Computed values

compound  symmetry  system  method  remark  result
gas-phase dissociative electron attachment e⁻ + InH(NMe3) → In(NMe3) + H⁻  -  -  CCSD(T)//ωB97X-D3(BJ)  not checked against measurements  thermodynamic threshold energy at 0 K 1.90 eV
clean GaAs(001)-c(4×4)β, strained by −3.0% in its plane  -  reaction 2 As (top layer) → As2(g) + a dimer vacancy (desorption of a group V dimer) at the two atoms of one dimer (bare As and bare As), middle dimer of the dimer group, 1.20 nm² slab cell  HSE06-D3(BJ)//r2SCAN+rVV10  not checked against measurements; for the first to leave a perfect terrace  energy of reaction to the separated products 5.52 eV
freestanding HfO₂ membrane with (010) faces and 6 cation layers, derived from the polar oIII polymorph (Pca2_1)  -  polar c axis, coverage of 1 HF per 26 Å² on each face  r2SCAN+rVV10  not checked against measurements  mean d(cation–F) for 1-coordinate F at the surface 1.95 Å; mean q_Bader of surface F bound to 1 cation -0.73 e; mean d(M–O_2c) at the surface 1.96 Å; average Bader charge on surface O atoms bonded to 2 cations -1.21 e; mean d(M–O_4c) at the surface 2.19 Å; average Bader charge on surface O atoms bonded to 4 cations -1.35 e
amorphous Ga-Zn-O with Ga:Zn = 1:1  -  O atom (bonded to 2 Ga and 2 Zn; 3.84 Å from the defect) at interstitial H (charge +1; as a hydroxyl; nearest metals Ga at 2.2 Å, Zn at 2.4 Å, Zn at 2.5 Å, Zn at 2.6 Å and Ga at 2.7 Å)  r2SCAN  not checked against measurements; a learned potential made the glass; without the cell's charged background, about 0.2 eV higher per unit of positive charge; with the core hole its sign may differ  initial-state O 1s core-level binding energy shift relative to the O average in the defect-free film 1.00 eV; change in the atom's initial-state O 1s binding energy on introducing the defect 0.30 eV
δ-Ni₂Si(100) slab in which one Ni atom 0.7 Å below the Ni-terminated surface is replaced by C  -  b < a < c setting, C relaxes off-site  BEEF-vdW on rescaled rev-vdW-DF2 geometries  the same calculation in rev-vdW-DF2 missed its lab check on pure metals  E_seg (vs. equivalent site 3.8 Å deep, negative when this site is preferred) -0.43 eV
gas-phase reaction Si(CH3)3(OC(CH3)(CHC(CH3)(O))) → Si(CH3)3(OH) + CH3C(O)CHCCH2  -  -  transition-state theory on r2SCAN-D4//PBE0-D3(BJ) with Lindemann falloff  the same calculation in ωB97M-V missed its lab check on main-group rates  log10 k (s⁻¹) at 300 °C in 100 Pa N₂ -13.9
perovskite-phase SrTiO₃ with Ca occupying 4 of the Sr sites in 8 formula units  -  one quasi-random cell, (001) film clamped to the lattice of LaNiO3, space group Pm  r2SCAN+rVV10  not checked against measurements; the perovskite cell's tilts and polarity may come from its cation order; for one orientation of the dopants  strain energy relative to the unstrained cell 29.9 meV per formula unit
CHF₃ adsorbed on Si(110)-(1×1)-H with monolayer H termination of the top Si atoms  -  molecular adsorption, coverage 0.80 nm⁻²  r2SCAN+rVV10  -  sum of the net atomic Bader charges over the adsorbate -0.02 e; adsorption-induced vacuum level shift 0.30 eV
dissociation step *CCHCHCCHC → *CCHCHC + *CHC on O/Rh(111) with 6.0 O atoms per nm² already on the surface  -  lateral cell area: 1.01 nm²  optB88-vdW//rev-vdW-DF2  the same calculation in rev-vdW-DF2 missed its lab check on clean surfaces' barriers  barrier height from the adsorbed reactant to the transition state 1.87 eV; reverse barrier height, Eb,rev, from products at infinite separation on the surface 0.89 eV; transition-state destabilization relative to the clean surface, both energies referenced to the gas (positive = less stable) 1.41 eV
amorphous Al₂O₃ surface with an OH density of 7.2 nm⁻²  -  reaction O-H* + Mo(MeCp)(CO)2(NO) → O-Mo(CO)2(NO)* + MeCpH (Mo(MeCp)(CO)2(NO) = dicarbonyl(methylcyclopentadienyl)(nitrosyl)molybdenum) at a full inhibitor layer of acetylacetone (enol) (bound by Hacac + OH* → C5H7O2* + H2O; 3.6 per nm²), slab cell with a surface area of 1.11 nm²  r2SCAN+rVV10  a surface atom is drawn up, over an unknown barrier; an unconfirmed saddle; one patch of a glass that a learned potential made; the slab has a lower form  dTS(H–C), reacting atoms 1.23 Å; dTS(Mo–O), reacting atoms 2.15 Å; dTS(O–H), reacting atoms 1.45 Å; shortest of the 5 reacting Mo–C distances at the transition state 2.60 Å; maximum reacting Mo-C separation at the transition state among 5 3.91 Å
the gas-phase dissociative electron attachment e⁻ + TaCl2(NMe2) → TaCl2 + NMe2⁻  -  -  CCSD(T)//ωB97X-D3(BJ)  not checked against measurements; a ground state's spin is unsure  thermodynamic threshold energy at 0 K 3.58 eV
AlN  -  lead-on-aluminum substitution (PbAl), +1 charge state, excluding phonon scattering by free carriers, isotropic average  r2SCAN + T-matrix and Boltzmann transport  this method missed its lab check on dopants that give free carriers; the defect's scattering is probably a little low  phonon thermal conductivity at 300 K and a defect density of 1 × 10¹⁷ cm⁻³ 340 W/m·K; κ_lat(300 K) at a defect concentration of 1×10¹⁸ cm⁻³ 316 W/m·K; lattice heat conductivity for 1 × 10¹⁹ defects per cubic centimeter at 300 K 246 W/m·K; lattice thermal conductivity κL (300 K, 1e20 defects/cm³) 116 W/m·K; phonon thermal conductivity at 300 K and a defect density of 1 × 10²¹ cm⁻³ 28.5 W/m·K
the asymmetric 45.0° tilt grain boundary about [110], (-2 2 7)/(-5 5 3) in fcc Cu  -  -  PBEsol  not checked against measurements; a lower structure may exist; may depend on the cell's size  EGB 0.8 J m-2
H interstitial in amorphous InGaZnO₄ (cooling rate 270 K/ps)  -  168-atom supercell, sample 3, EF at the CBM, referenced to ½H₂  DD-PBE0  a learned potential made the glass; the activation energy is too high, to judge by measurements  E_f + Em (lowest formation energy, long-range migration barrier), q = +1 0.59 eV
amorphous oxide with a metal composition of In:Ga:Zn = 1:1:4  -  Zn atom (bonded to 5 O; 3.96 Å from the defect) at an O vacancy holding one H (charge -1; as H on metal; the missing O was bonded to 1 In and 3 Zn; nearest metals Zn at 1.6 Å, Zn at 1.8 Å, In at 2.0 Å, Zn at 2.1 Å and Zn at 3.5 Å)  LAK on r2SCAN geometries  such values missed their lab check; a learned potential made the glass; it may ionize in a larger cell; metals trap two of the electrons, and in HSE06 such forms are almost never as stable as charge +1  ⁶⁷Zn quadrupole coupling constant (C_Q) 28.6 MHz
the gas-phase dissociative electron attachment e⁻ + P2H4 → PH2⁻ + PH2  -  parent molecule: diphosphane  CCSD(T)//ωB97X-D3(BJ)  not checked against measurements  thermodynamic threshold energy at 0 K 1.15 eV
CCN on the silicon-terminated PtSi(011) surface, Miller index referred to axes b < a < c  -  -  RPBE//rev-vdW-DF2  the same calculation in rev-vdW-DF2 missed its lab check  E_form (ref. CH₄(g), NH₃(g), H₂(g)) 5.25 eV
reaction TiI* + H* → Ti* + HI* on Al-terminated γ-TiAl(110)  -  -  harmonic transition-state theory on rev-vdW-DF2  this method missed its lab check on barriers; no saddle was found on the path  log₁₀(k1/s⁻¹), forward step, per site with θ = 1 for each adsorbed reactant, T = 200 °C -13.3; log₁₀(k1/s⁻¹), forward step, per site with θ = 1 for each adsorbed reactant, T = 300 °C -8.4; log₁₀(k1/s⁻¹), forward step, per site with θ = 1 for each adsorbed reactant, T = 400 °C -4.9
Zr2Si  I4/mcm  Zr vacancy  r2SCAN + dilute-defect thermodynamics  not checked against measurements; it's magnetic in only some functionals  low-T effective defect formation energy, E_f^eff, for the on-stoichiometry crystal 3.81 eV
charge-compensated La/Si co-doped polar orthorhombic ZrO₂ (Pca2_1) with La on 6.25% and Si on 3.12% of cation sites and vacancies on 1.56% of O sites  -  zero stress, single Zr₂₉La₂SiO₆₃ SQS, homogeneous polarization switching via Pbcm, O ions crossing the cation planes  r2SCAN+rVV10  -  mean distance moved by the anions relative to the cations 0.803 Å; mean effective charge of an anion over its switching displacement -2.01 e
Ti on B's site in free-standing monolayer h-BN  -  -  dielectric-dependent range-separated hybrid r2SCAN  the conduction band edge is a weakly bound state; such values missed their lab check  transition level ε(0/+1) measured down from the CBM 5.11 eV; transition level ε(-1/0) measured down from the CBM 1.50 eV
the aqueous cleavage of the Ge-Si bond of Ge(SiH3)2(OH)-SiH3 (a cluster model of SiGe) by water  -  3 further explicit waters, in pure water, direct path with no adduct  r2SCAN-D4/SMD//B3LYP-D4  this method missed its lab check; ωB97M-V's barriers for Ge and SiGe are far above those from measured etch rates  Gibbs energy of activation at 25 °C taken as the largest increase from the reactants or any preceding minimum 158.4 kJ mol⁻¹; per-bond log10 TST rate (rate in s⁻¹) in water alone at T = 25 °C -15.0
ZrO₂  P4₂/nmc, tetragonal  cerium-on-zirconium substitution (CeZr)  HSE06  less sure for a partly filled d or f shell; the host's gap may be too narrow; not checked against measurements  transition level ε(-1/0) measured from the VBM 3.69 eV; transition level ε(-1/0) measured down from the CBM 2.04 eV
one Au atom on a substrate-free 1H-WS₂ single layer with an isolated S vacancy in the upper atomic plane of S  -  -  rev-vdW-DF2 on r2SCAN+rVV10 geometries  not checked against measurements  permeation barrier through the sheet from the upper side, relative to the adsorption site where the atom lands 6.59 eV; crossing barrier from the lower face to the upper face, with the landed adatom as initial state 4.82 eV